First-principles data

PET-OMat-S (machine-learned potential) predicts that lithium aluminum disulfide (LiAlS2) [#156] (-3% isotropic strain within the (0001) plane) has an energy relative to the unstrained cell of 13.74 meV/atom and a mean in-plane stress, positive in tension of -3.728 GPa.

PBE+D3 gives a 2D sheet of Al2BN3 (in-plane strain: +1%, biaxial) an energy relative to the unstrained cell of 5.603 meV/atom and a mean in-plane stress, positive in tension of 2.344 N/m.

DFT (PBEsol) predicts that Pb2TiSnO6 [#99] (+2% biaxial strain in (001), no Poisson relaxation) has an energy relative to the unstrained cell of 10.19 meV/atom and a mean in-plane stress, positive in tension of 6.325 GPa.

DFT (r2SCAN) predicts that a 2D sheet of Pb2SSe (uniaxially strained in-plane by +2%, normal to a shortest lattice vector) has an energy relative to the unstrained cell of 1.227 meV/atom and a uniaxial stress, positive in tension of 0.426 N/m.

CHGNet 0.3.0 (machine-learned potential) predicts that LiMg [#187] (-0.75% isotropic strain within the (10-10) plane) has an energy relative to the unstrained cell of 0.272 meV/atom and a mean in-plane stress, positive in tension of -0.291 GPa.

PET-MAD-S 1.6+D3(BJ) (machine-learned potential) gives zirconium tetrachloride (ZrCl4) [#13] (-1.2% isotropic strain within the (010) plane) an energy relative to the unstrained cell of 0.863 meV/atom and a mean in-plane stress, positive in tension of -0.416 GPa.

EAM (force field) predicts that B2 cobalt aluminide (+1% biaxial strain in (001), no Poisson relaxation) has an energy relative to the unstrained cell of 2.048 meV/atom and a mean in-plane stress, positive in tension of 2.389 GPa.

PET-OMat-S (machine-learned potential) gives Ag2CuSn [#11] (+2.4% isotropic strain within the (001) plane) an energy relative to the unstrained cell of 3.127 meV/atom and a mean in-plane stress, positive in tension of 1.176 GPa.

PET-OMat-S (machine-learned potential) gives cubic BaZrO3 [Pm-3m] (+1.5% uniaxial strain along [001]) an energy relative to the unstrained cell of 2.509 meV/atom and a uniaxial stress, positive in tension of 3.460 GPa.

DFT (PBEsol) gives In3GaP3As [Pmm2] (+2.4% biaxial strain in the (001) plane, other dimensions held) an energy relative to the unstrained cell of 11.82 meV/atom and a mean in-plane stress, positive in tension of 3.211 GPa.

PET-OMat-S (machine-learned potential) predicts that Al7PAs6 [#160] ([0001] axis strained uniaxially by -1.2%) has an energy relative to the unstrained cell of 1.325 meV/atom and a uniaxial stress, positive in tension of -1.524 GPa.

rigid-ion Morse (force field) gives Zn2SnSiO6 [R3] (+2.4% biaxial strain in the (0001) plane, other dimensions held) an energy relative to the unstrained cell of 15.56 meV/atom and a mean in-plane stress, positive in tension of 9.519 GPa.

DFT-LDA predicts that MoSSe [P-3m1] (+3% uniaxial strain along [0001]) has an energy relative to the unstrained cell of 1.699 meV/atom and a uniaxial stress, positive in tension of 1.171 GPa.

PET-OMat-S (machine-learned potential) gives TaNbP2 [#8] (+1.6% isotropic strain within the (010) plane) an energy relative to the unstrained cell of 7.692 meV/atom and a mean in-plane stress, positive in tension of 4.676 GPa.

PBE+D3 gives GaAlN2 [#156] (+1% isotropic strain within the (0001) plane) an energy relative to the unstrained cell of 2.857 meV/atom and a mean in-plane stress, positive in tension of 4.215 GPa.

DFT (PBE) gives Ag2NiSn [#129] (+3% isotropic strain within the (110) plane) (remark: doubtful) an energy relative to the unstrained cell of 9.296 meV/atom.

DFT (PBE) gives GeSi2 [C2/m] (+3% uniaxial strain along [100]) an energy relative to the unstrained cell of 8.199 meV/atom and a uniaxial stress, positive in tension of 4.058 GPa.

PET-OMat-S (machine-learned potential) predicts that chromium diantimonide (CrSb2) [#43] (+1.5% isotropic strain within the (010) plane) has an energy relative to the unstrained cell of 3.191 meV/atom and a mean in-plane stress, positive in tension of 1.455 GPa.

GFN1-xTB (tight binding) predicts that zinc-blende AlAs [F-43m] (-0.5% biaxial strain in the (001) plane) has an energy relative to the unstrained cell of 0.248 meV/atom and a mean in-plane stress, positive in tension of -0.383 GPa.

DFT (r2SCAN) predicts that Li5NCl2 [R-3m] (-0.75% uniaxial strain along [1-100]) has an energy relative to the unstrained cell of 0.195 meV/atom and a uniaxial stress, positive in tension of -0.625 GPa.

PET-OMAD-S (machine-learned potential) predicts that TiWO5 [#31] (-2.4% isotropic strain within the (001) plane) has an energy relative to the unstrained cell of 13.31 meV/atom and a mean in-plane stress, positive in tension of -6.953 GPa.

hybrid DFT (HSE06) gives YSc2InN4 [#10] (+1.5% [100]/[010] shear strain) (remark: doubtful: it includes the strain energy of another functional's geometry) an energy relative to the unstrained cell of 1.245 meV/atom.

PET-OMat-S (machine-learned potential) predicts that Hf3Zr3SiC2N3 [#8] (+1.6% biaxial strain in (001), no Poisson relaxation) has an energy relative to the unstrained cell of 9.734 meV/atom and a mean in-plane stress, positive in tension of 6.951 GPa.

PET-OMat-S (machine-learned potential) predicts that a 2D sheet of WAsBr (in-plane strain: +1%, biaxial) has an energy relative to the unstrained cell of 1.666 meV/atom and a mean in-plane stress, positive in tension of 0.782 N/m.

revPBE+D3 predicts that InGaN2 [#160] (+1.5% isotropic strain within the (0001) plane) has an energy relative to the unstrained cell of 5.133 meV/atom and a mean in-plane stress, positive in tension of 3.850 GPa.

MACE-MPA-0 (machine-learned potential) predicts that Fe5Co2 [Fmmm] (+2.4% biaxial strain in the (001) plane, other dimensions held) has an energy relative to the unstrained cell of 20.37 meV/atom and a mean in-plane stress, positive in tension of 10.94 GPa.

SevenNet-0 (machine-learned potential) predicts that 10H-ZnS [P63mc] (+2.4% uniaxial strain along [0001], other dimensions held) has an energy relative to the unstrained cell of 4.487 meV/atom and a uniaxial stress, positive in tension of 2.920 GPa.

GFN1-xTB (tight binding) gives SnGe [#156] ([0001] axis strained uniaxially by -2.4%) an energy relative to the unstrained cell of 4.258 meV/atom and a uniaxial stress, positive in tension of -1.778 GPa.

WC predicts that Mg3Zn5O8 [Pm] (-1% biaxial strain in the (001) plane) has an energy relative to the unstrained cell of 0.771 meV/atom and a mean in-plane stress, positive in tension of -1.005 GPa.

MACE-MPA-0 (machine-learned potential) gives Li2AuSb [#216] ([111] axis strained uniaxially by +1.6%) an energy relative to the unstrained cell of 1.292 meV/atom and a uniaxial stress, positive in tension of 1.403 GPa.

MEAM (force field) gives Pt2Mo-type VNi2 [Immm] (-2% uniaxial strain along [100]) (remark: doubtful: it relaxed to a cell whose proportions differ from the given one's by over 8%) an energy relative to the unstrained cell of 2.931 meV/atom and a uniaxial stress, positive in tension of -3.971 GPa.

PET-OMAD-S (machine-learned potential) gives θ-aluminum oxide [#12] ([001] axis strained uniaxially by +2%) an energy relative to the unstrained cell of 3.041 meV/atom and a uniaxial stress, positive in tension of 5.352 GPa.